Computed values

harmonic transition-state theory on optB88-vdW//rev-vdW-DF2 run on elementary step BH2OC(CH3)(CHC(CH3)(O))(ads) → acac(ads) + BH2(ads) on the Rh(111) surface, acac: acetylacetonate (remark: the same calculation in rev-vdW-DF2 missed its lab check on barriers; a lower, chelated state may have been missed) finished: log10 of the forward rate constant in s⁻¹ (200 °C) = 7.4, log10 of the forward rate constant in s⁻¹ (300 °C) = 8.3, log10 of the forward rate constant in s⁻¹ (400 °C) = 9.0
harmonic transition-state theory on RPBE//rev-vdW-DF2 run on surface reaction CH3C(C)C(C)CH2_ads → CH2C(C)C(C)CH2_ads + H_ads on RuAl(110), Al/Ru termination finished: log10 of the forward rate constant in s⁻¹ (200 °C) = 5.0, log10 of the forward rate constant in s⁻¹ (300 °C) = 6.3, log10 of the forward rate constant in s⁻¹ (400 °C) = 7.2, log10 of the backward rate constant in s⁻¹ (300 °C, per site at unit coverages) = 5.9